Simulation summary

Compound & Space group & Theory & Result \\
\hline
CrMnInC & P-3m1 & DFT (r2SCAN) & formation energy -0.04 eV per atom \\
NaLi$_2$NiCO$_7$P & P2$_1$ & r2SCAN+U & energy above hull 34 meV/atom; density 3.09 g/cm³ \\
GaAuV$_2$ & P4/nmm & DFT (r2SCAN) & interband ε2 (0.5 eV) 25; interband ε2 (0.75 eV) 19; interband ε2 (1 eV) 22; interband ε2 (1.25 eV) 30; interband ε2 (1.5 eV) 27; interband ε2 (2 eV) 22 \\
InCu$_2$Te$_3$ & Cc & r2SCAN+rVV10 & states at the Fermi level 0.41 per eV per atom \\